First-principles data

In experiments on LiSi (I41/a), the density is 1.852 g/cm³. r²SCAN gives LiSi (lithium monosilicide) (#123) a mass density of 2.12 g/cm^3, an energy above the convex hull of competing phases of 65 meV atom⁻¹, a cohesive energy per atom of 3.26 eV/atom and a density of states at the Fermi energy of 0.24 per eV per atom. HSE06 gives Li2SnSiS4 (I-42m) a computed minimum direct band gap of 2.57 eV. at 0 K, r²SCAN gives Pb(OH)Br (lead bromide hydroxide) (#160) a maximum r_ij^S of 20.29 pm/V, a highest clamped EO figure of merit n³r of 219.8 pm/V and a maximum ratio of clamped n³r to the dielectric constant in the field direction of 14.15 pm/V. r²SCAN gives L12 NaPb3 a ΔH_f of -0.17 eV/atom. HSE06 predicts that CaNb2O6 (C2/m) has a computed minimum direct band gap of 5.27 eV. r²SCAN+rVV10 gives Pb2MgF6 (#164) a ΔH_f of -2.98 eV/atom. r²SCAN+rVV10 predicts that Bi2MgI2 (#166) has a mass density of 6.19 g/cm^3 and a cohesive energy per atom of 2.64 eV/atom. HSE06 gives WMo3Te6Se2 (P-6m2) a computed minimum direct band gap of 0.76 eV. the Bethe-Salpeter equation (on r²SCAN's bands) gives Rb(AsF3)(BF4) (#146) (gap: G0W0) an E_b^BSE (lowest singlet exciton) of 3.027 eV, an energy offset ΔE of the lowest optically bright exciton from the lowest singlet state of 0.000 meV, an energy of the first non-dark singlet exciton relative to the lowest singlet of 0.000 meV, a total oscillator strength of the lowest bright exciton of 1.27 per nm³, a lowest bright exciton oscillator strength for optimally polarised light of 3.8 per nm³ and a singlet–triplet energy gap ΔE_ST of 2080.3 meV. r²SCAN+rVV10 predicts that CsMgSb (#194) has a ΔH_f of -0.62 eV/atom. r²SCAN predicts that CaY2H4O2 (#44) has a conduction-band effective mass of 1.69 m_0. r²SCAN, quasi-harmonic to first order gives ThSe2 (thorium(IV) selenide) (#225) a mean linear thermal expansion coefficient at 300 K from r2SCAN of 10.4 10⁻⁶/K, a mean α_L (r²SCAN, 300–1000 K) of 10.6 10⁻⁶/K and an average Grüneisen parameter at 300 K (r2SCAN) of 1.73. phonons at Γ and the response to a field (r²SCAN+rVV10) gives 2H-plumbous iodide (#164) (temperature: 300, bands: hse06, carriers: electrons, doping: 19) an ε_s (AMSET input) of 16.6 and an effective POP energy of 14 meV. linear response in PBEsol gives Sc3PbC (#221) an electron-phonon coupling constant of 0.17. r²SCAN predicts that CsZn2Sb2 (#139) has a phonon-limited resistivity at 300 K along the most conductive direction (r2SCAN) of 25.46 uOhm cm, a maximum-to-minimum directional resistivity ratio from the r²SCAN functional of 97.67, a phonon contribution to the resistivity at 77 K (Ziman formula, r2SCAN meta-GGA) of 8.59 uOhm cm, a r2SCAN relative temperature coefficient of the electron-phonon resistivity, d(ln ρ)/dT, at 300 K of 0.34 % per K, a Drude relaxation time at 300 K (r2SCAN) of 8.7 fs and a ħω_p (r²SCAN) of 3.84 eV. r²SCAN predicts that YB3O6 (yttrium metaborate) (#72) has a mass density of 3.69 g/cm^3, an energy above the convex hull of competing phases of 0 meV atom⁻¹ and a cohesive energy per atom of 6.94 eV/atom. r²SCAN gives Sc6N2H7 (#162) a ΔH_f of -1.08 eV/atom. r²SCAN gives CaB2H6 (#148) an average volume per atom of 8.2 A^3/atom. DD-RSH-CAM with spin-orbit coupling predicts that Ba3SbI3 (#47) has a computed DD-RSH-CAM minimum direct gap minus fundamental gap of 0.07 eV. r²SCAN gives BeWN2 (#160) a conduction-band density of states effective mass of 3.07 m_0, an electron effective mass in the lightest direction of 0.65 m_0, a m*_e along the heaviest axis of 1.14 m_0, a splitting between the lowest and next conduction bands at the conduction band minimum of 0.99 eV, a density of states effective mass of holes m_dh of 0.47 m_0 and a hole effective mass in the lightest direction of 0.35 m_0. HSE06 predicts that Li6Zr4S11 (#12) has a computed minimum direct band gap of 2.16 eV. r²SCAN+rVV10 predicts that BaF6 (#141) has a computed minimum direct band gap of 2.51 eV. r²SCAN gives stannite-type CuZn2GaS4 (temperature: 300) a highest principal lattice thermal conductivity (LTC) at 300 K from an r2SCAN phonon BTE calculation of 16.79 W/m-K, an isotopically pure average lattice thermal conductivity at 300 K (r2SCAN, BTE) of 16.42 W/m-K, a proportion of heat-carrying phonon scattering due to four-phonon interactions in an r2SCAN BTE calculation at 300 K of 14 % and a κ-weighted median phonon MFP (r2SCAN, BTE, 300 K) of 309.4 nm. r²SCAN+rVV10 gives LiGeBr3 (#33) a mass density of 4.14 g/cm^3, an energy above the convex hull of competing phases of 9 meV atom⁻¹ and a cohesive energy per atom of 3.05 eV/atom.